- zirconium ruthenium silicide Zr6RuSi2 [P-62m]: DFT (PBEsol) bulk modulus 133 GPa
- elemental silicon [I4/mmm]: PET-MAD-S 1.6 (machine-learned potential) bulk modulus 111 GPa [experiment: Si (Fd-3m): bulk modulus 98.8 GPa (300 K)]
- AgCu2Sn4 intermetallic [C2/m]: r2SCAN meta-GGA bulk modulus 72 GPa
- Cr2TaNbC4 [Imma], Imma order with 62% unlike pairs: PET-OMat-S (machine-learned potential) (remark: not the ground state) bulk modulus 228 GPa
- Sc2FeCo3 intermetallic [R-3m]: SevenNet-l3i5 (machine-learned potential) bulk modulus 107 GPa
- yttrium indium oxide Y6In3O2 [I4/mmm]: MACE-MPA-0 (machine-learned potential) bulk modulus 57 GPa
- NbMn8Co3 intermetallic [P3m1]: DFT (PBEsol) bulk modulus 265 GPa
- KHg4Bi3 [P4/mmm]: PET-OMat-S (machine-learned potential) bulk modulus 31 GPa
- ZrCu4Cd intermetallic [F-43m]: r2SCAN meta-GGA bulk modulus 142 GPa
- HfNbSe2Te2 [Cm]: rVV10 bulk modulus 34 GPa
- Co2NiAl4 intermetallic [R-3m]: HSE06 hybrid DFT bulk modulus 162 GPa
- Ru2AgNiAl4 [P4mm]: PET-OMat-S (machine-learned potential) bulk modulus 140 GPa
- Ag2CdSnSe3Te [Amm2]: PET-OMat-S (machine-learned potential) bulk modulus 39 GPa
- molybdenum carbide Mo3C2 [Cmcm], lattice parameters set to Fe3C2 values: SevenNet-0 (machine-learned potential) bulk modulus 547 GPa
- Sc6S2OSe6 [Imm2]: SevenNet-0 (machine-learned potential) bulk modulus 14 GPa
- thulium indium telluride TmInTe2 [R-3m]: MACE-MPA-0 (machine-learned potential) bulk modulus 27 GPa